Computed values

zinc-blende aluminium phosphide (F-43m), (110) surface plane, 17.4 Å thick layer | HSE03 | electron affinity 4.36 eV